Computed values

| compound | space group | case | method | remark | γ_surf [J/m^2] |
|---|---|---|---|---|---|
| tetragonal platinum monoboride (PtB) | No. 139 | (100)-oriented surface, thickness t = 7.6 Å | TM | doubtful: it includes the strain energy of another functional's geometry | 2.34 |
| Y3AgZn2 | P4/mmm | (101) surface, 6.7 Å film | r²SCAN | - | 1.42 |
| Cd4SnS5 | I4/mmm | (100) surface, 7.7 Å film | GGA-PBEsol | - | 0.52 |
| orthorhombic LaFe₂C₂ | No. 70 | (010)-oriented surface, thickness t = 4.3 Å | optB88-vdW | doubtful: it includes the strain energy of another functional's geometry | 1.48 |